{"compound": "Cr3+-activated Cs2NaInF6", "method": "Our DFT code and PySCF (periodic CASCI)", "⁴A_2 → ²E transition energy [eV]": 1.949, "E_abs(⁴A_2 → ⁴T_2) [eV]": 1.819, "luminescence photon energy ħω_em [eV]": 1.292}